Task: estimate the transition-state theory on r2SCAN+rVV10 result for the reaction C2H5* + H* → C2H6(g) (recombinative desorption) at two bonded surface atoms (Al-C2H5 and Sb-H) on otherwise unpassivated AlSb(110) surface (1.61 nm² cell) (remark: this method missed its lab check on barriers).
Answer: base-10 logarithm of the barrier-crossing rate constant in s⁻¹ at 400 °C 4.6, base-10 logarithm of the barrier-crossing rate constant in s⁻¹ at 550 °C 6.1 and base-10 logarithm of the barrier-crossing rate constant in s⁻¹ at 700 °C 7.1

Q: What does r2SCAN+rVV10 give for Ruddlesden-Popper Ca5Zr4O13 (stress-free, space group Cmc21) (remark: not checked against measurements)?
A: The fraction of O character at the top of the valence band is 0.94, the Zr contribution to the conduction band minimum is 0.84, the Ca contribution to the conduction band minimum is 0.08 and the O contribution to the conduction band minimum is 0.08.

Task: estimate the collision-limit rate theory on ωB97M-V//ωB97X-D3(BJ) result for the reaction of In(NH2)2Cl with NH3 to form In(NH2)3 and HCl in the gas phase (remark: this method missed its lab check on rates; no saddle was found, and the real rate may be far lower).
Answer: common logarithm of an upper bound on the high-pressure-limit reaction probability per collision at 100 °C -16.2, common logarithm of an upper bound on the high-pressure-limit reaction probability per collision at 200 °C -12.9, common logarithm of an upper bound on the high-pressure-limit reaction probability per collision at 300 °C -10.7 and common logarithm of an upper bound on the high-pressure-limit reaction probability per collision at 400 °C -9.1

Q: What does HSE06 give for the manganese-oxygen pair (Mn_Ga–O_N) in hexagonal GaN (charge +1, spin 2, about Cs symmetry, nucleus: N with 1 Mn at 1.93 Å and 3 Ga at 1.97 to 1.98 Å, 1.93 Å from the atom with the most spin)?
A: The smallest-magnitude principal value of the ¹⁴N hyperfine tensor is -1.56 MHz, the nitrogen-14 hyperfine interaction tensor eigenvalue with the middle absolute value is -1.69 MHz, the largest-magnitude principal value of the ¹⁴N hyperfine tensor is -6.73 MHz and the core contribution to A_iso(¹⁴N) is 1.35 MHz.

Q: What does HSE06 give for the germanium-zinc pair (Ge_Al–Zn_Al) in alpha-Al2O3 (charge +1, spin 1/2, about C1 symmetry, nucleus: O with 4 Al at 1.86 to 1.98 Å, 4.62 Å from the atom with the most spin)?
A: The Fermi contact hyperfine coupling a_iso of ¹⁷O is -3.40 MHz, the ¹⁷O anisotropic hfi parameter (A∥ − a)/2 is -4.94 MHz, the ¹⁷O quadrupole coupling constant is 1.98 MHz, the electric field gradient asymmetry parameter is 0.58, the Voronoi atomic spin population ρ is 0.028 electrons and the net s-electron spin within the atom's projector augmented-wave sphere is 0.001 electrons.

Task: estimate the DD-r2SCAN result for strontium incorporated on the zirconium sublattice in monoclinic ZrO2 (net spin 2 μB at charge +2 and 1 μB at charge +1, in a metastable form at charge +1) (remark: the same atoms are lower as another defect; the host also self-traps holes; such values missed their lab check).
Answer: vertical absorption energy for exciting a valence band electron to the defect at charge +2 2.22 eV

Task: estimate the r2SCAN+rVV10 result for the etch step *OH + *OH → *O + H2O(g) (H2O forming from OH and a neighbouring OH; once the site has reacted with 2 HCl) on clean β-Ga2O3(010) surface (1.37 nm² cell) (remark: the initial surface may have a lower form; the saddle covers only a later part of the step; the surface is metastable, as it has a lower form).
Answer: zero-point correction to the activation barrier -0.03 eV

Q: What does ωB97X-D3(BJ) give for the reactant complex of the gas-phase protolysis RuClF(CO)3 + HF → RuF2(CO)3 + HCl (singlet)?
A: The Ru–Cl distance (bond broken in the reaction) is 2.33 Å, the Mayer bond order of the Ru–Cl bond broken in the reaction is 0.97, the H–F distance (bond broken in the reaction) is 1.14 Å, the Mayer bond order of the H–F bond broken in the reaction is 0.50, the Ru–F distance (bond formed in the reaction) is 2.12 Å and the MBO(Ru–F) for the bond formed during the reaction is 0.38.